{"compound": "Bi1 Sb1 Se3", "space_group": "R3m", "system": "+1% biaxial strain in the (0001) plane", "method": "DFT-LDA", "V/N [Å3/atom]": 27.3}
{"compound": "γ-InSe", "method": "DFT-LDA", "V/N [Å3/atom]": 28.2}